Calculations on Se2SnTe2Ti (space group P2/m) with rVV10 yield a volume per atom of 28.1 Å³/atom. With BEEF-vdW, we obtain for Sn substituting for Si (site 4 of 5) in Ge2Si5C (space group Cm) (1 in 30) a DOS within ~0.4 eV of EF of 0.070 states/eV per atom. With r²SCAN, we obtain for the (100) facet of GaIn5Y6 (space group Cmmm) (7.8 Å slab) a DOS within ~0.2 eV of EF of 1.027 states/eV per atom. Calculations on BaCuScSe3 (space group Cmcm) with B3PW91 yield a calculated Eg of 1.84 eV. With r²SCAN, we obtain for the (110) facet of BeGeSb2 (space group I-42d) (4.1 Å slab) an ionization potential of 5.10 eV. Calculations on a neutral Vac_H center (2-fold site) in BaCa2H14Ti2 (space group I4/mmm) (38-atom simulation cell, with respect to the elemental phases) with LDA (remark: doubtful: it includes the strain energy of another functional's geometry) yield an energy of formation of 1.22 eV. With GGA-PBEsol, we obtain for a neutral Sb vacancy in InGa3As3Sb (space group R3m) (32-atom cell) a DOS within ~0.4 eV of EF of 0.145 states/eV per atom. With r²SCAN, we obtain for the (10-10) facet of CuFe3Sc2 (space group P63/mmc) (8.3 Å slab) a γ_surf of 1.79 J m-2. With optPBE-vdW, we obtain for a Nb_Ti center (site 2 of 2) in AlNTi2 (space group R3m) (on 1 of 14 sublattice sites) a DOS within ~0.4 eV of EF of 0.444 states/eV per atom. Calculations on a neutral Vac_O center (next to 2 Cu) in Ba3Cu2O9Ru (space group P-3m1) (30-atom simulation cell, with respect to the elemental phases) with r2SCAN+D3(BJ)-ATM (remark: doubtful: it includes the strain energy of another functional's geometry) yield an energy of formation of 0.51 eV. With SevenNet-0 (machine-learned potential), we obtain for a neutral Vac_P center (site 3 of 4) in Al4AsP3 (space group Amm2) (32-atom simulation cell, with respect to the elemental phases) an energy of formation of 3.72 eV. Calculations on Nb2VGe6 (space group C222) with r²SCAN yield a DOS within ~0.4 eV of EF of 0.387 states/eV per atom. Calculations on AuPt2 (space group I4/mmm) with GGA-PBEsol yield a calculated Eg of 0.00 eV. With HISS, we obtain for SSeTlY (space group P63mc) (remark: doubtful) a CBM effective mass of 0.43 m_0. With HSE, we obtain for a neutral Vac_Pd center in HfInPd2 (space group P4/mmm) (32-atom simulation cell) a DOS within ~0.4 eV of EF of 0.369 states/eV per atom. With HISS, we obtain for a neutral Vac_C center (2-fold site) in C4O4Pb (space group I41/amd) (36-atom simulation cell) a calculated width of the largest electronic gap close to EF of 3.906 eV, a calculated energy separation between the highest filled and lowest empty states of 3.906 eV, a net μ_spin per cell of 2 μ_B and a maximum atom-resolved spin moment of 0.737 μ_B.